Simulation summary

In4PN2Sb [P-4m2]
functional: GGA-PBEsol
heat of formation: 0.16 eV per atom

ZrNbAlC [P-6m2]
functional: LDA+SOC
density of states N(E) averaged over approximately EF ± 0.2 eV: 0.381 states/eV per atom

ScFe2CrN [P4/mmm]
functional: PET-OMat-S (machine-learned potential)
average volume per atom: 11.7 Å³ per atom

Pb2Zr [Cmcm]
functional: MACE-MPA-0 (machine-learned potential)
modulus of rigidity (Hill average): 30.23 GPa
isotropic Young's modulus in the Voigt–Reuss–Hill (VRH) scheme: 79.56 GPa
ν_VRH: 0.316
longitudinal wave speed cL in a polycrystal: 3.190 km/s
transverse acoustic velocity vT in polycrystalline form: 1.655 km/s
ΘD (elastic): 187.7 K